Task: estimate the r2SCAN meta-GGA result for cleavage through a sheet of In on Si sites in the (001) plane of MoSi2 (space group I4/mmm) (C11b structure, 2.44 In per nm² or 1 per 4 primitive cells of the plane, neutral cell, cut between atomic planes 1.33 Å apart, with Si outermost on both sides, with In in the crystal before cleaving).
Answer: In Bader charge 0.28 e, d$_{min}$(In-Si) 2.677 Å and out-of-plane expansion at the sheet 0.14 Å

Task: estimate the r2SCAN meta-GGA result for an extra In atom in amorphous Y2O3 (charge +2, mean over cells' lowest sites) (remark: a learned potential made the glass).
Answer: q$_{Bader}$(In) 1.26 e and total magnetic moment 1 Bohr magnetons

Task: estimate the r2SCAN meta-GGA result for interstitial In in amorphous CaMgSi$_{2}$O$_{6}$ (charge state +1, averaged over cells) (remark: a learned potential made the glass).
Answer: Bader charge of In at the start of migration 0.81 e, total magnetization at the starting point of the migration path 0.0 Bohr magnetons, first-neighbor distance of In at the starting point of the migration path 2.34 Å and strain energy of the glass in the initial state of migration 0.97 eV